{"compound": "TaF5(ads) on clean W(110)", "system": "molecular adsorbate, areal density 0.88 nm⁻²", "method": "r2SCAN+rVV10", "remark": "at best metastable, as a reacted form is lower in r2SCAN+rVV10", "adsorption-induced deformation energy of the surface [eV]": 0.32, "deformation energy of the adsorbate [eV]": 2.13, "interaction energy of the deformed adsorbate and surface [eV]": -4.68, "nonlocal dispersion contribution to the adsorption energy [eV]": -0.55, "adsorption-induced change in zero-point energy [eV]": 0.00, "ω_max of the adsorbate (harmonic) [cm⁻¹]": 626}
{"compound": "BMe3 adsorbed on bare Si(100), with buckled dimers (p(2×2))", "system": "molecular adsorbate, areal density 0.85 nm⁻²", "method": "r2SCAN+rVV10", "remark": "at best metastable, as a reacted form is lower in r2SCAN+rVV10", "adsorption-induced deformation energy of the surface [eV]": 0.04, "deformation energy of the adsorbate [eV]": 0.55, "interaction energy of the deformed adsorbate and surface [eV]": -1.20, "nonlocal dispersion contribution to the adsorption energy [eV]": -0.29}
{"compound": "HNEtMe adsorbed on α-cristobalite SiO2(101) with 2.4 OSiMe3 and 2.4 OH per nm²", "system": "molecular adsorbate, areal density 0.61 nm⁻²", "method": "r2SCAN+rVV10", "remark": "distant slab atoms move, so it may depend on the cell's size; one of several forms of this termination", "adsorption-induced deformation energy of the surface [eV]": 0.45, "deformation energy of the adsorbate [eV]": 0.04, "interaction energy of the deformed adsorbate and surface [eV]": -1.21, "nonlocal dispersion contribution to the adsorption energy [eV]": -0.39}
{"compound": "WOCl4/hydroxylated α-Al2O3(0001), bridging OH density 15.3 nm⁻²", "system": "molecular adsorbate, areal density 0.73 nm⁻²", "method": "r2SCAN+rVV10", "remark": "a bond of the surface opens", "adsorption-induced deformation energy of the surface [eV]": 1.92, "deformation energy of the adsorbate [eV]": 1.84, "interaction energy of the deformed adsorbate and surface [eV]": -4.85, "nonlocal dispersion contribution to the adsorption energy [eV]": -0.48, "adsorption-induced change in zero-point energy [eV]": 0.02, "ω_max of the adsorbate (harmonic) [cm⁻¹]": 986}
{"compound": "SF6 adsorbed on the (0001) face of β-Si3N4 carrying 6.0 × 10¹⁴ cm⁻² OH and 6.0 × 10¹⁴ cm⁻² NH", "system": "molecular adsorbate, areal density 0.67 nm⁻²", "method": "r2SCAN+rVV10", "remark": "the surface is metastable, as it has a lower form", "adsorption-induced deformation energy of the surface [eV]": 0.00, "deformation energy of the adsorbate [eV]": 0.01, "interaction energy of the deformed adsorbate and surface [eV]": -0.31, "nonlocal dispersion contribution to the adsorption energy [eV]": -0.23}
{"compound": "PH3 adsorbed on bare monoclinic HfO2(001)", "system": "coverage 0.95 per nm², intact", "method": "r2SCAN+rVV10", "remark": "the surface is metastable, as it has a lower form", "adsorption-induced deformation energy of the surface [eV]": 0.12, "deformation energy of the adsorbate [eV]": 0.07, "interaction energy of the deformed adsorbate and surface [eV]": -1.15, "nonlocal dispersion contribution to the adsorption energy [eV]": -0.20, "adsorption-induced change in zero-point energy [eV]": 0.09, "ω_max of the adsorbate (harmonic) [cm⁻¹]": 2501}
{"compound": "TaF5 adsorbed on bare cubic TaN(100), distorted", "system": "coverage 0.65 per nm², intact", "method": "r2SCAN+rVV10", "remark": "distant slab atoms move, so it may depend on the cell's size; the thin slab distorts; the surface is metastable, as it has a lower form", "adsorption-induced deformation energy of the surface [eV]": 0.98, "deformation energy of the adsorbate [eV]": 2.97, "interaction energy of the deformed adsorbate and surface [eV]": -8.07, "nonlocal dispersion contribution to the adsorption energy [eV]": -0.56, "adsorption-induced change in zero-point energy [eV]": 0.02, "ω_max of the adsorbate (harmonic) [cm⁻¹]": 620}
{"compound": "Nb(NtBu)(NEt2)3 adsorbed on bare Cu(111)", "system": "molecular adsorbate, areal density 0.67 nm⁻²", "method": "r2SCAN+rVV10", "adsorption-induced deformation energy of the surface [eV]": 0.01, "deformation energy of the adsorbate [eV]": 0.22, "interaction energy of the deformed adsorbate and surface [eV]": -1.80, "nonlocal dispersion contribution to the adsorption energy [eV]": -1.15}
{"compound": "H2/Ge(100)-(2×1)-H (one H bonded to each dimer atom)", "system": "molecular adsorbate, areal density 0.78 nm⁻²", "method": "r2SCAN+rVV10", "adsorption-induced deformation energy of the surface [eV]": 0.00, "deformation energy of the adsorbate [eV]": 0.00, "interaction energy of the deformed adsorbate and surface [eV]": -0.05, "nonlocal dispersion contribution to the adsorption energy [eV]": -0.05, "adsorption-induced change in zero-point energy [eV]": 0.04, "ω_max of the adsorbate (harmonic) [cm⁻¹]": 4383}
{"compound": "RuCp2 adsorbed on bare Ru(0001)", "system": "molecular adsorbate, areal density 0.99 nm⁻²", "method": "r2SCAN+rVV10", "remark": "partly dissociated, with a bond stretched by over 18%; at best metastable, as a reacted form is lower in r2SCAN+rVV10", "adsorption-induced deformation energy of the surface [eV]": 0.38, "deformation energy of the adsorbate [eV]": 6.11, "interaction energy of the deformed adsorbate and surface [eV]": -8.30, "nonlocal dispersion contribution to the adsorption energy [eV]": -1.20}
{"compound": "RuO4 on clean AlN(10-10)", "system": "molecular adsorbate, areal density 1.08 nm⁻²", "method": "r2SCAN+rVV10", "remark": "partly dissociated, with a bond stretched by over 18%; the gap nearly closes, so it's sensitive to the cell and method", "adsorption-induced deformation energy of the surface [eV]": 3.28, "deformation energy of the adsorbate [eV]": 6.71, "interaction energy of the deformed adsorbate and surface [eV]": -14.06, "nonlocal dispersion contribution to the adsorption energy [eV]": -0.42, "adsorption-induced change in zero-point energy [eV]": 0.04, "ω_max of the adsorbate (harmonic) [cm⁻¹]": 1008}
{"compound": "BCl3(ads) on clean Co(0001)", "system": "molecular adsorbate, areal density 1.19 nm⁻²", "method": "r2SCAN+rVV10", "remark": "at best metastable, as a reacted form is lower in r2SCAN+rVV10", "adsorption-induced deformation energy of the surface [eV]": 0.12, "deformation energy of the adsorbate [eV]": 2.08, "interaction energy of the deformed adsorbate and surface [eV]": -3.65, "nonlocal dispersion contribution to the adsorption energy [eV]": -0.52, "adsorption-induced change in zero-point energy [eV]": -0.02, "ω_max of the adsorbate (harmonic) [cm⁻¹]": 566}
{"compound": "CoCp(CO)2 adsorbed on hydroxylated rutile SnO2(110), with 4.7 terminal OH and 4.7 bridging OH per nm²", "system": "molecular adsorbate, areal density 0.78 nm⁻²", "method": "r2SCAN+rVV10", "remark": "the gap nearly closes, so it's sensitive to the cell and method", "adsorption-induced deformation energy of the surface [eV]": 0.05, "deformation energy of the adsorbate [eV]": 0.00, "interaction energy of the deformed adsorbate and surface [eV]": -0.68, "nonlocal dispersion contribution to the adsorption energy [eV]": -0.42}
{"compound": "Zr(NEtMe)4 adsorbed on hydroxylated anatase TiO2(001), with 4.7 terminal OH per nm²", "system": "molecular adsorbate, areal density 0.39 nm⁻²", "method": "r2SCAN+rVV10", "remark": "the gap nearly closes, so it's sensitive to the cell and method; the real surface's reconstruction is left out; at best metastable, as a reacted form is lower in r2SCAN+rVV10", "adsorption-induced deformation energy of the surface [eV]": 1.47, "deformation energy of the adsorbate [eV]": 1.35, "interaction energy of the deformed adsorbate and surface [eV]": -4.04, "nonlocal dispersion contribution to the adsorption energy [eV]": -1.05}
{"compound": "InCl3 on Si0.5Ge0.5(100)-(2×1):H, one H on every dimer atom", "system": "molecular adsorbate, areal density 0.82 nm⁻²", "method": "r2SCAN+rVV10", "remark": "one random arrangement of the alloy; at best metastable, as a reacted form is lower in r2SCAN+rVV10", "adsorption-induced deformation energy of the surface [eV]": 0.14, "deformation energy of the adsorbate [eV]": 0.16, "interaction energy of the deformed adsorbate and surface [eV]": -1.13, "nonlocal dispersion contribution to the adsorption energy [eV]": -0.34, "adsorption-induced change in zero-point energy [eV]": 0.02, "ω_max of the adsorbate (harmonic) [cm⁻¹]": 376}
{"compound": "SiH4 adsorbed on graphite(0001)", "system": "molecular adsorbate, areal density 0.77 nm⁻²", "method": "r2SCAN+rVV10", "adsorption-induced deformation energy of the surface [eV]": 0.00, "deformation energy of the adsorbate [eV]": 0.00, "interaction energy of the deformed adsorbate and surface [eV]": -0.23, "nonlocal dispersion contribution to the adsorption energy [eV]": -0.14, "adsorption-induced change in zero-point energy [eV]": 0.03, "ω_max of the adsorbate (harmonic) [cm⁻¹]": 2234}
{"compound": "SiMe3Cl adsorbed on amorphous InGaZnO4 with 6.9 OH per nm²", "system": "molecular adsorbate, areal density 0.86 nm⁻²", "method": "r2SCAN+rVV10", "remark": "partly dissociated, with a bond stretched by over 18%; one small patch, and a learned potential made the glass; the surface is metastable, as it has a lower form; at best metastable, as a reacted form is lower in r2SCAN+rVV10", "adsorption-induced deformation energy of the surface [eV]": 0.75, "deformation energy of the adsorbate [eV]": 2.05, "interaction energy of the deformed adsorbate and surface [eV]": -3.63, "nonlocal dispersion contribution to the adsorption energy [eV]": -0.50}
{"compound": "trifluoroacetylacetone (enol) adsorbed on TiN(111), with a full layer of NH in the places of the next N", "system": "molecular adsorbate, areal density 1.08 nm⁻²", "method": "r2SCAN+rVV10", "remark": "an idealized termination", "adsorption-induced deformation energy of the surface [eV]": 0.03, "deformation energy of the adsorbate [eV]": 0.03, "interaction energy of the deformed adsorbate and surface [eV]": -0.73, "nonlocal dispersion contribution to the adsorption energy [eV]": -0.45}
{"compound": "benzotriazole adsorbed on 4H-SiC(0001), with one OH on each top Si atom", "system": "coverage 1.02 per nm², intact", "method": "r2SCAN+rVV10", "remark": "an idealized termination", "adsorption-induced deformation energy of the surface [eV]": 0.21, "deformation energy of the adsorbate [eV]": 0.06, "interaction energy of the deformed adsorbate and surface [eV]": -0.96, "nonlocal dispersion contribution to the adsorption energy [eV]": -0.38}
{"compound": "adsorbed WF6 on a bare monoclinic ZrO2 (-111) surface", "system": "molecular adsorbate, areal density 0.75 nm⁻²", "method": "r2SCAN+rVV10", "remark": "at best metastable, as a reacted form is lower in r2SCAN+rVV10", "adsorption-induced deformation energy of the surface [eV]": 1.22, "deformation energy of the adsorbate [eV]": 3.21, "interaction energy of the deformed adsorbate and surface [eV]": -7.06, "nonlocal dispersion contribution to the adsorption energy [eV]": -0.47}
{"compound": "SiF2 on clean RuAl(110)", "system": "molecular adsorbate, areal density 1.00 nm⁻²", "method": "r2SCAN+rVV10", "adsorption-induced deformation energy of the surface [eV]": 0.09, "deformation energy of the adsorbate [eV]": 0.00, "interaction energy of the deformed adsorbate and surface [eV]": -3.55, "nonlocal dispersion contribution to the adsorption energy [eV]": -0.23, "adsorption-induced change in zero-point energy [eV]": 0.06, "ω_max of the adsorbate (harmonic) [cm⁻¹]": 848}